Simulation summary

Formula & Symmetry & System & Method & Remark & B 1s core-level shift relative to the perfect crystal [eV] \\
\hline
h-BN & P63/mmc & O on N's site next to a vacancy of B, at the measured lattice, charge -2, atom: B with 1 O at 1.37 Å and 2 N at 1.45 Å, 1.4 Å from the defect & PBEsol ΔSCF on r2SCAN geometries & such values missed their lab check, which had only other elements & -0.62 \\